Calculated properties

Formula, System, Theory, Remark, Result
"AlHMe2 adsorbed on hydroxylated α-Al2O3(0001), with 15.3 bridging OH per nm²", "coverage 0.73 per nm², intact", RPBE-D3//r²SCAN+rVV10, "not checked against measurements; counts from the monomer, though the vapour can be largely dimers", adsorption energy (negative if bound) -1.66 eV
amorphous In-Ga-Zn-O (In:Ga:Zn = 4:2:3), "Ga atom (bonded to 4 O at 1.83 to 1.88 Å), undefected host, quenched structure no. 2", HSE06 on r²SCAN geometries, such values missed their lab check; a learned potential made the glass, quadrupole coupling C_Q of ⁷¹Ga 6.5 MHz
[Bi(C₃H₄N₂)(OH)(H₂O)₅]²⁺(aq), "distorted pentagonal bipyramidal, singlet, ligand bound by 1 ring N, protonated at ring N; ligand, in any protonation state: imidazole", ωB97M-V/SMD//B3LYP-D4 with no outer waters, -, HOMO energy -9.495 eV; LUMO energy (may be a diffuse state) 0.511 eV; continuum solvation energy -866.5 kJ/mol; dipole moment (about the center of mass) 12.78 D
sp²-hybridized amorphous BN, "one Kr atom, at rest in the deepest energy well of a single cell, centered 3.19 Å from the closest atom of the undisturbed matrix, with a closest contact of 3.19 Å between Kr and B", r²SCAN+rVV10, the glass is a bond-switching model, harmonic wavenumber of the guest with the glass held still (highest mode) 70 cm-1; harmonic wavenumber of the guest with the glass held still (2nd highest mode) 40 cm-1; harmonic wavenumber of the guest with the glass held still (3rd highest mode) 40 cm-1
the aqueous cleavage of the Si-O bond of SiF3-OSi(OH)3 (a cluster model of SiO2) by H3PO4, "3 further explicit waters, etchant at 1 mol/L, associative path", r²SCAN-D4/SMD//B3LYP-D4, "this method missed its lab check; in ωB97M-V/SMD it lies below a neighboring minimum, so is no barrier from that side", "Gibbs energy of the third transition state relative to the separated reactants (H transfer, 25 °C) 10.2 kJ/mol"
wurtzite-type CoO(0001) surface with a bridging OH coverage of 5.7 nm⁻² (model of the native oxide of Co), "reaction [C6H6N]* + Hf(NMe2)4 → NMe2* + [C6H6N]Hf(NMe2)3 (Hf(NMe2)4 = tetrakis(dimethylamido)hafnium) at a full inhibitor layer of aniline (bound by aniline + OH* → C6H6N* + H2O; 3.6 per nm²), less one molecule per cell,, in-plane cell area 1.40 nm², pressure of the gas 10 Pa", transition-state theory on optB88-vdW//r²SCAN+rVV10, not checked against measurements; in the adsorbed product the ligand only bridges to the surface; this method nearly closes the oxide's gap; with estimated vibrations, Arrhenius activation energy of desorption of the gaseous product (250 °C) 1.36 eV; log10 of the rate constant of desorption of the gaseous product in s⁻¹ (250 °C) 7.9
oxidation of the Ge–Si bond in GeH₂(SiH₃)-SiH₃ (a cluster model of SiGe) by aqueous H₂O₂ in the presence of H₃O⁺, "concerted oxidation pathway, 3 extra explicit waters, 1 mol L⁻¹ pre-associated etchant", ωB97M-V/SMD//B3LYP-D4, "this method missed its lab check; probably too high, as this functional overestimates saddles with a long O-O bond", "electronic energy of the transition state relative to the separated reactants (Ge-O forms, Si-O forms, Ge-Si breaks, O-O breaks and 2 H transfers) 100.0 kJ/mol"
bond scission of adsorbed CH₃C(C)CH that gives CH₃CC* and CH* on the Al-terminated (100) surface of RuAl, -, RPBE//rev-vdW-DF2, -, activation barrier from the adsorbed reactant 1.83 eV
NiAs-type NiBi, after r2SCAN structural relaxation, LAK + Boltzmann transport with a constant mean free path, the same calculation in r2SCAN missed its lab check, ordinary weak-field Hall coefficient at 295 K (negative if electron-like) (field along a) -0.465 ×10⁻¹⁰ m³/C; ordinary weak-field Hall coefficient at 295 K (negative if electron-like) (field along c) -1.54 ×10⁻¹⁰ m³/C; ordinary weak-field Hall coefficient at 295 K (negative if electron-like) (averaged over directions) -0.824 ×10⁻¹⁰ m³/C
reaction MoH2Cp2(g) + 2 SiH3N(CH3)2(g) → MoSi2(s) + 2 CH3NCH2(g) + 5 C2H2(g) + 5 H2(g), -, ωB97M-V with measured sublimation enthalpies and rev-vdW-DF2's formation energy of the solid, this method missed its lab check, reaction enthalpy at 298 K 10.27 eV
a regular O atom near the interface of amorphous HfO2 on amorphous InGaZn4O7, "5.4 Å into the amorphous HfO2 from interface 1, total charge +1, reaction: O-H → H on another O, sought towards the channel's middle", r2SCAN, "one path at one site in one model; the start is hardly a minimum; only H's modes are counted, with one too many at the saddle; not checked against measurements", zero-point correction to the forward barrier (with hydrogen) -0.081 eV; zero-point correction to the forward barrier (with deuterium) -0.058 eV; zero-point correction to the reverse barrier (with hydrogen) -0.110 eV; zero-point correction to the reverse barrier (with deuterium) -0.078 eV; zero-point correction to the reaction energy (with hydrogen) 0.028 eV; zero-point correction to the reaction energy (with deuterium) 0.020 eV
gaseous BHCl2, name: dichloroborane, B2GP-PLYP-D3(BJ)//ωB97X-D3(BJ), -, vertical ionization energy 11.87 eV; adiabatic ionization energy 11.28 eV